Relaxed structures from a DFT study of these cases, among others:
- a parallel bilayer of MgCl2 on HfS2 in AbC AbC stacking; sites lettered from the bottom, anions in capitals, strained to a common lattice
- a parallel bilayer of MgCl2 on HfS2 in AbC BcA stacking; sites lettered from the bottom, anions in capitals, strained to a common lattice
- a parallel bilayer of MgCl2 on HfS2 midway between AbC AbC and AbC BcA stacking; sites lettered from the bottom, anions in capitals, strained to a common lattice
- a parallel bilayer of MgCl2 on HfS2 in AbC CaB stacking; sites lettered from the bottom, anions in capitals, strained to a common lattice
- a parallel bilayer of MgCl2 on HfS2 sliding from AbC AbC to AbC BcA stacking; sites lettered from the bottom, anions in capitals, strained to a common lattice
- a parallel bilayer of MgCl2 on HfS2 with its upper layer shifted 1/6 of the cell's long diagonal from AbC CaB stacking; sites lettered from the bottom, anions in capitals, strained to a common lattice
- a parallel bilayer of MgCl2 on HfS2 with its upper layer shifted 5/12 of the cell's long diagonal from AbC CaB stacking; sites lettered from the bottom, anions in capitals, strained to a common lattice
- a parallel bilayer of MgCl2 on HfS2 with its upper layer shifted 7/12 of the cell's long diagonal from AbC CaB stacking; sites lettered from the bottom, anions in capitals, strained to a common lattice

They can include metastable forms, forms that only their symmetry keeps from distorting, and reference structures, such as a clean host or a free molecule. Many lattices were held, and may come from another functional.

A free-standing sheet (2 Cl, 1 Hf, 1 Mg and 2 S atoms), relaxed in r2SCAN+rVV10:
6
Lattice="3.1369 -1.8111 0 3.1369 1.8111 0 0 0 23" pbc="T T F"
S 0 0 6.862
Hf 2.091 0 8.303
S 4.182 0 9.742
Cl 4.182 0 13.407
Mg 0 0 14.772
Cl 2.091 0 16.138

A free-standing sheet (2 Cl, 1 Hf, 1 Mg and 2 S atoms), relaxed in r2SCAN+rVV10 with the layers' lateral shift held:
6
Lattice="3.1369 -1.8111 0 3.1369 1.8111 0 0 0 23" pbc="T T F"
S 0.001 0 6.977
Hf 2.093 0 8.417
S 4.18 0 9.857
Cl 5.235 0 13.292
Mg 1.044 0 14.657
Cl 3.132 0 16.023

A free-standing sheet (2 Cl, 1 Hf, 1 Mg and 2 S atoms), relaxed in r2SCAN+rVV10:
6
Lattice="3.1369 -1.8111 0 3.1369 1.8111 0 0 0 23" pbc="T T F"
S 0 0 7.145
Hf 2.091 0 8.586
S 4.182 0 10.026
Cl 0 0 13.124
Mg 2.091 0 14.489
Cl 4.182 0 15.854

A free-standing sheet (2 Cl, 1 Hf, 1 Mg and 2 S atoms), relaxed in r2SCAN+rVV10 with the layers' lateral shift held:
6
Lattice="3.1369 -1.8111 0 3.1369 1.8111 0 0 0 23" pbc="T T F"
S 6.273 0 7.113
Hf 2.091 0 8.554
S 4.184 0 9.994
Cl 0.519 0 13.156
Mg 2.615 0 14.521
Cl 4.708 0 15.887

A free-standing sheet (2 Cl, 1 Hf, 1 Mg and 2 S atoms), relaxed in r2SCAN+rVV10 with the layers' lateral shift held:
6
Lattice="3.1369 -1.8111 0 3.1369 1.8111 0 0 0 23" pbc="T T F"
S 0 0 7.085
Hf 2.091 0 8.526
S 4.183 0 9.966
Cl 1.044 0 13.184
Mg 3.137 0 14.549
Cl 5.229 0 15.914

A free-standing sheet (2 Cl, 1 Hf, 1 Mg and 2 S atoms), relaxed in r2SCAN+rVV10 with the layers' lateral shift held:
6
Lattice="3.1369 -1.8111 0 3.1369 1.8111 0 0 0 23" pbc="T T F"
S 0 0 7.095
Hf 2.092 0 8.536
S 4.182 0 9.976
Cl 1.57 0 13.174
Mg 3.659 0 14.538
Cl 5.75 0 15.904

A free-standing sheet (2 Cl, 1 Hf, 1 Mg and 2 S atoms), relaxed in r2SCAN+rVV10:
6
Lattice="3.1369 -1.8111 0 3.1369 1.8111 0 0 0 23" pbc="T T F"
S 0 0 7.113
Hf 2.091 0 8.554
S 4.182 0 9.994
Cl 2.091 0 13.156
Mg 4.182 0 14.521
Cl 0 0 15.886

A free-standing sheet (2 Cl, 1 Hf, 1 Mg and 2 S atoms), relaxed in r2SCAN+rVV10 with the layers' lateral shift held:
6
Lattice="3.1369 -1.8111 0 3.1369 1.8111 0 0 0 23" pbc="T T F"
S -0.001 0 6.971
Hf 2.09 0 8.411
S 4.185 0 9.851
Cl 3.131 0 13.298
Mg 5.23 0 14.663
Cl 1.05 0 16.029

A free-standing sheet (2 Cl, 1 Hf, 1 Mg and 2 S atoms), relaxed in rev-vdW-DF2:
6
Lattice="3.1372 -1.8112 0 3.1372 1.8112 0 0 0 23" pbc="T T F"
S 0 0 6.875
Hf 2.091 0 8.327
S 4.183 0 9.778
Cl 4.183 0 13.366
Mg 0 0 14.746
Cl 2.091 0 16.125

A free-standing sheet (2 Cl, 1 Hf, 1 Mg and 2 S atoms), relaxed in rev-vdW-DF2 with the layers' lateral shift held:
6
Lattice="3.1372 -1.8112 0 3.1372 1.8112 0 0 0 23" pbc="T T F"
S 0.001 0 6.982
Hf 2.093 0 8.434
S 4.18 0 9.885
Cl 5.236 0 13.259
Mg 1.044 0 14.638
Cl 3.132 0 16.018

A free-standing sheet (2 Cl, 1 Hf, 1 Mg and 2 S atoms), relaxed in rev-vdW-DF2:
6
Lattice="3.1372 -1.8112 0 3.1372 1.8112 0 0 0 23" pbc="T T F"
S 0 0 7.145
Hf 2.091 0 8.597
S 4.183 0 10.049
Cl 0 0 13.096
Mg 2.091 0 14.475
Cl 4.183 0 15.854

A free-standing sheet (2 Cl, 1 Hf, 1 Mg and 2 S atoms), relaxed in rev-vdW-DF2 with the layers' lateral shift held:
6
Lattice="3.1372 -1.8112 0 3.1372 1.8112 0 0 0 23" pbc="T T F"
S 6.274 0 7.11
Hf 2.091 0 8.562
S 4.184 0 10.014
Cl 0.519 0 13.131
Mg 2.615 0 14.51
Cl 4.708 0 15.889

A free-standing sheet (2 Cl, 1 Hf, 1 Mg and 2 S atoms), relaxed in rev-vdW-DF2 with the layers' lateral shift held:
6
Lattice="3.1372 -1.8112 0 3.1372 1.8112 0 0 0 23" pbc="T T F"
S 0 0 7.08
Hf 2.091 0 8.532
S 4.183 0 9.984
Cl 1.044 0 13.161
Mg 3.138 0 14.54
Cl 5.23 0 15.919

A free-standing sheet (2 Cl, 1 Hf, 1 Mg and 2 S atoms), relaxed in rev-vdW-DF2 with the layers' lateral shift held:
6
Lattice="3.1372 -1.8112 0 3.1372 1.8112 0 0 0 23" pbc="T T F"
S 0 0 7.088
Hf 2.092 0 8.539
S 4.182 0 9.991
Cl 1.57 0 13.153
Mg 3.66 0 14.532
Cl 5.751 0 15.912

A free-standing sheet (2 Cl, 1 Hf, 1 Mg and 2 S atoms), relaxed in rev-vdW-DF2:
6
Lattice="3.1372 -1.8112 0 3.1372 1.8112 0 0 0 23" pbc="T T F"
S 0 0 7.106
Hf 2.091 0 8.557
S 4.183 0 10.009
Cl 2.091 0 13.135
Mg 4.183 0 14.514
Cl 0 0 15.894

A free-standing sheet (2 Cl, 1 Hf, 1 Mg and 2 S atoms), relaxed in rev-vdW-DF2 with the layers' lateral shift held:
6
Lattice="3.1372 -1.8112 0 3.1372 1.8112 0 0 0 23" pbc="T T F"
S 0 0 6.975
Hf 2.09 0 8.427
S 4.185 0 9.878
Cl 3.131 0 13.266
Mg 5.23 0 14.645
Cl 1.05 0 16.025

A free-standing sheet (2 Cl, 1 Hf, 1 Mg and 2 S atoms), relaxed in optB86b-vdW:
6
Lattice="3.1326 -1.8086 0 3.1326 1.8086 0 0 0 23" pbc="T T F"
S 0 0 6.873
Hf 2.088 0 8.327
S 4.177 0 9.781
Cl 4.177 0 13.364
Mg 0 0 14.745
Cl 2.088 0 16.127

A free-standing sheet (2 Cl, 1 Hf, 1 Mg and 2 S atoms), relaxed in optB86b-vdW with the layers' lateral shift held:
6
Lattice="3.1326 -1.8086 0 3.1326 1.8086 0 0 0 23" pbc="T T F"
S 0.001 0 6.98
Hf 2.09 0 8.434
S 4.174 0 9.887
Cl 5.229 0 13.257
Mg 1.042 0 14.639
Cl 3.127 0 16.02

A free-standing sheet (2 Cl, 1 Hf, 1 Mg and 2 S atoms), relaxed in optB86b-vdW:
6
Lattice="3.1326 -1.8086 0 3.1326 1.8086 0 0 0 23" pbc="T T F"
S 0 0 7.136
Hf 2.088 0 8.591
S 4.177 0 10.045
Cl 0 0 13.1
Mg 2.088 0 14.481
Cl 4.177 0 15.863

A free-standing sheet (2 Cl, 1 Hf, 1 Mg and 2 S atoms), relaxed in optB86b-vdW with the layers' lateral shift held:
6
Lattice="3.1326 -1.8086 0 3.1326 1.8086 0 0 0 23" pbc="T T F"
S 6.264 0 7.105
Hf 2.088 0 8.559
S 4.178 0 10.013
Cl 0.518 0 13.132
Mg 2.612 0 14.513
Cl 4.702 0 15.894

A free-standing sheet (2 Cl, 1 Hf, 1 Mg and 2 S atoms), relaxed in optB86b-vdW with the layers' lateral shift held:
6
Lattice="3.1326 -1.8086 0 3.1326 1.8086 0 0 0 23" pbc="T T F"
S 0 0 7.076
Hf 2.088 0 8.53
S 4.177 0 9.984
Cl 1.043 0 13.161
Mg 3.133 0 14.542
Cl 5.222 0 15.924

A free-standing sheet (2 Cl, 1 Hf, 1 Mg and 2 S atoms), relaxed in optB86b-vdW with the layers' lateral shift held:
6
Lattice="3.1326 -1.8086 0 3.1326 1.8086 0 0 0 23" pbc="T T F"
S 0 0 7.084
Hf 2.089 0 8.538
S 4.176 0 9.992
Cl 1.568 0 13.153
Mg 3.654 0 14.534
Cl 5.742 0 15.916

A free-standing sheet (2 Cl, 1 Hf, 1 Mg and 2 S atoms), relaxed in optB86b-vdW:
6
Lattice="3.1326 -1.8086 0 3.1326 1.8086 0 0 0 23" pbc="T T F"
S 0 0 7.102
Hf 2.088 0 8.555
S 4.177 0 10.01
Cl 2.088 0 13.135
Mg 4.177 0 14.516
Cl 0 0 15.898

A free-standing sheet (2 Cl, 1 Hf, 1 Mg and 2 S atoms), relaxed in optB86b-vdW with the layers' lateral shift held:
6
Lattice="3.1326 -1.8086 0 3.1326 1.8086 0 0 0 23" pbc="T T F"
S -0.001 0 6.972
Hf 2.087 0 8.426
S 4.179 0 9.88
Cl 3.126 0 13.264
Mg 5.223 0 14.646
Cl 1.049 0 16.028

A free-standing sheet (2 Cl, 1 Hf, 1 Mg and 2 S atoms), relaxed in LDA:
6
Lattice="3.0857 -1.7815 0 3.0857 1.7815 0 0 0 23" pbc="T T F"
S 0 0 6.934
Hf 2.057 0 8.378
S 4.114 0 9.822
Cl 4.114 0 13.337
Mg 0 0 14.702
Cl 2.057 0 16.066

A free-standing sheet (2 Cl, 1 Hf, 1 Mg and 2 S atoms), relaxed in LDA with the layers' lateral shift held:
6
Lattice="3.0857 -1.7815 0 3.0857 1.7815 0 0 0 23" pbc="T T F"
S 0 0 7.048
Hf 2.058 0 8.491
S 4.113 0 9.936
Cl 5.147 0 13.223
Mg 1.027 0 14.588
Cl 3.082 0 15.952

A free-standing sheet (2 Cl, 1 Hf, 1 Mg and 2 S atoms), relaxed in LDA:
6
Lattice="3.0857 -1.7815 0 3.0857 1.7815 0 0 0 23" pbc="T T F"
S 0 0 7.229
Hf 2.057 0 8.672
S 4.114 0 10.118
Cl 0 0 13.042
Mg 2.057 0 14.406
Cl 4.114 0 15.77

A free-standing sheet (2 Cl, 1 Hf, 1 Mg and 2 S atoms), relaxed in LDA with the layers' lateral shift held:
6
Lattice="3.0857 -1.7815 0 3.0857 1.7815 0 0 0 23" pbc="T T F"
S 6.171 0 7.194
Hf 2.057 0 8.637
S 4.115 0 10.083
Cl 0.511 0 13.077
Mg 2.572 0 14.441
Cl 4.631 0 15.805

A free-standing sheet (2 Cl, 1 Hf, 1 Mg and 2 S atoms), relaxed in LDA with the layers' lateral shift held:
6
Lattice="3.0857 -1.7815 0 3.0857 1.7815 0 0 0 23" pbc="T T F"
S 0 0 7.158
Hf 2.057 0 8.601
S 4.115 0 10.046
Cl 1.027 0 13.113
Mg 3.086 0 14.478
Cl 5.144 0 15.842

A free-standing sheet (2 Cl, 1 Hf, 1 Mg and 2 S atoms), relaxed in LDA with the layers' lateral shift held:
6
Lattice="3.0857 -1.7815 0 3.0857 1.7815 0 0 0 23" pbc="T T F"
S 0 0 7.162
Hf 2.057 0 8.606
S 4.114 0 10.051
Cl 1.543 0 13.108
Mg 3.6 0 14.473
Cl 5.657 0 15.837

A free-standing sheet (2 Cl, 1 Hf, 1 Mg and 2 S atoms), relaxed in LDA:
6
Lattice="3.0857 -1.7815 0 3.0857 1.7815 0 0 0 23" pbc="T T F"
S 0 0 7.184
Hf 2.057 0 8.627
S 4.114 0 10.072
Cl 2.057 0 13.087
Mg 4.114 0 14.452
Cl 0 0 15.816

A free-standing sheet (2 Cl, 1 Hf, 1 Mg and 2 S atoms), relaxed in LDA with the layers' lateral shift held:
6
Lattice="3.0857 -1.7815 0 3.0857 1.7815 0 0 0 23" pbc="T T F"
S 0 0 7.039
Hf 2.056 0 8.482
S 4.115 0 9.927
Cl 3.082 0 13.232
Mg 5.144 0 14.597
Cl 1.031 0 15.961

A free-standing sheet (2 Cl, 1 Hf, 1 Mg and 2 S atoms), relaxed in r2SCAN+rVV10 with the layers' lateral shift held:
6
Lattice="3.1369 -1.8111 0 3.1369 1.8111 0 0 0 23" pbc="T T F"
S 3.137 1.81 7.039
Hf 2.091 -0.001 8.48
S 4.183 0.003 9.919
Cl 1.044 0.447 13.231
Mg 3.137 0.454 14.595
Cl 5.229 0.457 15.961
